Compound  Space group  System  Method  Remark  Result
cyclo[CH(SiH3)CHCHCHCH]* → Cp(ads) + SiH3* on the Ni/Si-terminated (111) surface of NiSi  -  -  RPBE//rev-vdW-DF2  a much lower path may exist; the saddle is mainly another motion than the bond's breaking  forward activation barrier from the adsorbed reactant 1.67 eV; transition-state energy referenced to the vapor-phase reactant 1.14 eV
reaction AlH(iPr-amd)* → AlH* + iPr-amd* on Al/Co-terminated CoAl(110)  -  iPr-amd: N,N'-diisopropylacetamidinate  optB88-vdW//rev-vdW-DF2  this method puts whole depositions too far uphill  reaction energy relative to isolated adsorbed species, without coadsorbate interactions 1.18 eV
wurtzite BeO  -  Mg_i  r²SCAN  this charge state isn't settled; may be far off, from a poor partition  Bader charge of the Mg atom in charge state -4 1.70 e
Al-terminated θ-CuAl2(110) / about 5 Å of melt-quenched TaN / Al-terminated θ-CuAl2(110) junction  -  the lowest in energy of 3 small samples, listed from the bottom up, close-packed rows parallel  r²SCAN  this method missed its lab check; a learned potential made the glass; the film has reacted with the leads  rigid work of separation at the weakest rigid cut 2.47 J/m^2; relaxed work of separation at the weakest unrelaxed cut 2.37 J/m^2; rigid work of separation (between the lower CuAl2 and the TaN) 3.62 J/m²; rigid work of separation (between the TaN and the upper CuAl2) 2.85 J/m²
B-doped wurtzite Al0.75Sc0.25N with B on 8.33% of cation sites  -  (0001) film at 0% biaxial strain, one quasi-random Al32Sc12B4N48 cell  LDA  the same calculation in r2SCAN+rVV10 missed its lab check  kt2 (electromechanical coupling) 20.1 %
HF/Si(100) at a coverage of 1.7 HF per nm², starting from the clean p(2×2) buckled-dimer surface  -  removal of one surface atom as SiF(g), 1.18 nm² cell  rev-vdW-DF2//r²SCAN+rVV10  not checked against measurements; an upper bound  removal energy at the easiest site found, with any ligands taken from the surface 5.72 eV
Al-substituted Ge (Fd-3m, dopant site fraction 3.12%, dopant density 1.4×10²¹ cm⁻³)  -  periodic array of neutral dopants, at the undoped r2SCAN lattice, no spin-orbit coupling, conduction band edge taken at L  LAK on r²SCAN geometries  not checked against measurements  free-hole-to-acceptor ratio p/N_A 1
the reaction MoBr4* → MoBr3* + Br* on Mo(110) precovered with 5.3 Br per nm²  -  1.12 nm² cell  r²SCAN+rVV10//rev-vdW-DF2  the same calculation in rev-vdW-DF2 missed its lab check on clean surfaces' barriers; the barrier may be too high, as the path starts above the reactants' lowest state; no saddle, and the path may rise further  highest energy on the proposed pathway, relative to the vapour-phase reactant -3.12 eV
Cu_Ta in a-Ta39Al14N47  -  mean over sites  PBEsol on r²SCAN geometries  not checked against measurements; a learned potential made the glass; sites were chosen for an easy hop of the host's atom  ΔE‡ for the hop into a neighboring Ta vacancy 0.33 eV
α-cristobalite SiO2(101) surface with 4.9 single silanol groups per nm²  -  C atom (in C2H8NOSi; bonded to 3 H and N; one of 2 alike) of the adsorbed product of the step O-SiH(NMe2)2* + H2O → O-SiH(NMe2)(OH)* + HNMe2 (earlier: SiH(NMe2)3 binds at O-H and loses NMe2 as HNMe2), coverage 0.61 per nm²  r²SCAN+rVV10  the product may have lower forms  smallest bond length d(C–H) 1.09 angstrom; max. C-H bond distance 1.10 angstrom; d(C–N) 1.46 angstrom; vertical distance above the highest heavy atom of the adsorbate-free surface 2.0 angstrom
Al + W system (two neutral atoms in free space)  -  lowest electronic state found, relative to the separate atoms  scalar-relativistic ωB97M-V  not checked against measurements; lacks spin-orbit coupling, which matters here  two-body interaction energy at 0.9 Å separation 178.1 eV; two-body interaction energy at 1 Å separation 115.0 eV; two-body interaction energy at 1.1 Å separation 73.98 eV; two-body interaction energy at 1.2 Å separation 47.54 eV; two-body interaction energy at 1.3 Å separation 30.83 eV; two-body interaction energy at 1.4 Å separation 20.21 eV
amorphous InGaZnO4 of low density (5.24 g/cm³)  -  In atom (bonded to 5 O; 3.39 Å from the defect) at an O vacancy holding two H (charge 0; as two H on metals; the missing O was bonded to 2 Ga and 1 Zn; nearest metals Ga at 1.9 Å, Zn at 2.1 Å, Ga at 2.2 Å, In at 3.4 Å and Ga at 3.7 Å)  r²SCAN  not checked against measurements; a learned potential made the glass; with the core hole its sign may differ  In 1s binding energy shift in the initial-state approximation, relative to the In mean in the pristine film -0.04 eV; defect-induced initial-state shift in the In 1s binding energy of the same atom 0.07 eV
reaction 9 Mo(s) + SiH(CH3)3(g) → Mo3Si(s) + 3 Mo2C(s) + 5 H2(g)  -  -  RPBE//rev-vdW-DF2  not checked against measurements  ΔE_el for the reaction 0.43 eV; ΔG_rxn (200 °C, each gas at 1 bar) -2.45 eV; ΔG_rxn (300 °C, each gas at 1 bar) -2.85 eV; ΔG_rxn (400 °C, each gas at 1 bar) -3.28 eV
gaseous Sn(CH2tBu)Cl3  -  name: trichloro(neopentyl)tin  ωB97M-V//ωB97X-D3(BJ)  -  E(anion//anion) − E(anion//neutral) -1.49 eV
amorphous In-Ga-O with In:Ga = 1:1  -  O atom (bonded to 2 In and 1 Ga; 3.08 Å from the defect) at an O vacancy holding one H (charge +1; as H on metal; the missing O was bonded to 2 In and 1 Ga; nearest metals In at 1.8 Å, In at 2.0 Å, Ga at 2.8 Å, In at 3.6 Å and Ga at 3.7 Å)  r²SCAN  such values missed their lab check; a learned potential made the glass; includes a lasting rearrangement of the glass  ¹⁷O quadrupolar coupling constant C_Q 4.09 MHz; electric field gradient asymmetry parameter 0.67
amorphous In-Ga-Zn-O (In:Ga:Zn = 1:3:2)  -  Ga atom (bonded to 4 O; 2.54 Å from the defect) at interstitial H (charge -1; as a hydroxyl; nearest metals Zn at 2.2 Å, Ga at 2.5 Å, Ga at 2.7 Å, In at 2.8 Å and Ga at 3.0 Å)  LAK on r²SCAN geometries  such values missed their lab check; a learned potential made the glass; it may ionize in a larger cell; metals trap two of the electrons, and in HSE06 such forms are almost never as stable as charge +1; includes a lasting rearrangement of the glass  nuclear quadrupole coupling constant C_Q of ⁷¹Ga -17.0 MHz
gas-phase reaction AlCl2(OEt) → AlCl2 + OEt  -  -  PBE0-D3(BJ)  -  initial-state Al-O bond length for the ligand that is lost 1.665 angstrom; total Wiberg-Mayer bond index to the leaving ligand 0.81; relaxed force constant of the bond that breaks 434 N/m; Q_Bader(L), L = leaving ligand, reactant geometry -0.82 e; D_e (frozen fragment geometries) 463 kJ/mol
*BHBr2 → *BBr2 + *H over W(110)  -  -  r²SCAN+rVV10//rev-vdW-DF2  the same calculation in rev-vdW-DF2 missed its lab check  forward activation barrier from the adsorbed reactant 0.50 eV; transition-state energy referenced to the vapor-phase reactant -2.66 eV
Be-doped rock-salt MgO (4 Be replacing Mg in 16 formula units)  -  one quasi-random cell, (001) film clamped to the lattice of TiN, space group P1  r²SCAN+rVV10  not checked against measurements  Mg-site ECoN 5.7; Δr_max(Mg) from the ideal site 0.26 angstrom; Δr_max(O) from the ideal site 0.31 angstrom
amorphous In-Ga-O with In:Ga = 2:1  -  Ga atom (bonded to 5 O; 3.75 Å from the defect) at an O vacancy holding one H (charge -1; as H on metal; the missing O was bonded to 2 In and 1 Ga; nearest metals In at 1.4 Å, In at 1.9 Å, Ga at 2.2 Å, In at 3.4 Å and In at 3.4 Å)  LAK on r²SCAN geometries  such values missed their lab check; a learned potential made the glass; metals trap two of the electrons, and in HSE06 such forms are almost never as stable as charge +1  nuclear quadrupole coupling constant C_Q of ⁷¹Ga 27.3 MHz
one Y atom on free-standing monolayer 1H-NbS2 with one S vacancy in the upper face  -  -  r²SCAN+rVV10 on rev-vdW-DF2 geometries  this method missed its lab check; noisy, as this method makes the sheet falsely magnetic  saddle-point energy for permeation relative to the free atom -3.47 eV; energy at the top of the pass-through path measured from the adatom state on the pristine monolayer 3.56 eV
gas-phase ion-pair formation e⁻ + AlCl2(SMe) → AlCl(SMe)⁺ + Cl⁻ + e⁻  -  -  B2GP-PLYP-D3(BJ)//ωB97X-D3(BJ)  not checked against measurements  thermochemical reaction threshold ΔE(0 K) 8.64 eV
CHCCHCHC* → CCHCHC* + CH* step on the Al-terminated (110) facet of γ-TiAl  -  -  RPBE//rev-vdW-DF2  not checked against measurements  reaction energy relative to isolated adsorbed species, without coadsorbate interactions -0.43 eV
wurtzite GaN with Sc on 16.7% of the cation sites  -  (0001) film at 0% biaxial strain, one quasi-random Ga40Sc8N48 cell, uniform polarization reversal through the layered hexagonal structure  r²SCAN  the same calculation in r2SCAN+rVV10 missed its lab check; real films switch at far lower fields  E_c (intrinsic, max. path slope, forward) 35.3 MV/cm; intrinsic coercive field from max. dE/dP along the path, backward switching 35.7 MV/cm
gas-phase dissociation MgH(iPr)⁺ → MgH⁺ + iPr  -  -  ωB97M-V//ωB97X-D3(BJ)  not checked against measurements  ΔE_diss(0 K) 1.53 eV
reaction SiI* + H* → HI* + Si* on Si-terminated tetragonal MoSi2(112) precovered with 7.3 Si per nm²  -  1.24 nm² cell  rev-vdW-DF2  not checked against measurements; the surface itself rearranges; the layer rearranges into a lower form than its reference; an adsorbed state may be short-lived; the search may have missed a lower arrangement of the layer  reaction energy relative to isolated adsorbed species, without coadsorbate interactions 1.16 eV
N_O defect in a-In-Ga-Zn-O with a cation ratio of In:Ga:Zn = 3:1:2  -  at an O site originally bonded to Ga at 1.95 Å, In at 2.08 Å, In at 2.19 Å, In at 2.27 Å  r²SCAN  a learned potential made the glass; not checked against measurements, and a related check on crystals missed; one site in one model  reaction energy for filling the oxygen vacancy with ½N2 (charge state 0 → -1, Fermi level at the CBM, negative if favorable) 0.85 eV; reaction energy for filling the oxygen vacancy with ½N2 (charge state +2 → -1, Fermi level at the CBM, negative if favorable) 0.04 eV
monoclinic HfO2  P21/c, monoclinic  Ru_i, net spin 2 μB at charge +4 and 1 μB at charge +3  r²SCAN  an unsure charge correction; this method missed its lab check  (+4/+3) CTL above the VBM 0.41 eV; (+4/+3) CTL below the CBM 4.18 eV
bare Cu(111) slab  -  reaction [C4H9S]* + Ru(tmm)(CO)3 → [C4H9S]Ru(tmm)(CO)2* + CO (Ru(tmm)(CO)3 = tricarbonyl(trimethylenemethane)ruthenium) at a full inhibitor layer of butanethiol (bound by BuSH → C4H9S* + ½ H2; 6.1 per nm²), 1.48 nm² cell  r²SCAN+rVV10  not checked against measurements; from a constrained structure, not a true saddle  E_TS relative to the separated reactants 7.28 eV; activation barrier relative to the adsorbed state 7.59 eV
Ga-doped wurtzite Al0.75Sc0.25N with Ga on 8.33% of cation sites  -  (0001) film at -1% biaxial strain, one quasi-random Al32Sc12Ga4N48 cell  r²SCAN+rVV10  -  volume/cation 22.38 Å3; ratio of the c to the a lattice parameter 1.590; ⟨u⟩ 0.3851; (σ_xx + σ_yy)/2 with z along the plane normal, tensile positive -3.6 GPa
amorphous In-Ga-Zn-O (In:Ga:Zn = 10:1:1)  -  O atom (neighbours Zn at 2.00 Å (which has 4 O), In at 2.09 Å (4 O), In at 2.15 Å (4 O), In at 2.64 Å (6 O); 2.75 Å from the defect) at an O vacancy (charge +1; the missing O was bonded to 4 In; nearest metals In at 2.2 Å, In at 2.3 Å, In at 2.4 Å and In at 2.7 Å)  LAK on r²SCAN geometries  not checked against measurements; a learned potential made the glass; it may ionize in a larger cell; this form is never the stable one in HSE06  one-third of the trace of the ¹⁷O hyperfine tensor -67.7 MHz; ¹⁷O hyperfine principal value (smallest in magnitude) -59.5 MHz; ¹⁷O hyperfine tensor eigenvalue of second-largest magnitude -60.0 MHz; largest-magnitude ¹⁷O A-tensor principal component -83.7 MHz
bare wurtzite ZnO(10-10)  -  ordered monolayer of the phosphonic acid C7H9O3P (R-PO(OH)2 → RPO3H* + H*, R = benzyl, H* on a surface anion), 2.39 molecules per nm², 2 per cell  r²SCAN+rVV10 on rev-vdW-DF2 geometries  not checked against measurements; protons moved, so the layer isn't quite the equation's product  monolayer formation energy per molecule from the uncoated substrate and the vapor (negative values favorable) -4.27 eV